First-principles data

PbSnI4 [R-3m] | r2SCAN+rVV10 | volume 41.6 Å³/atom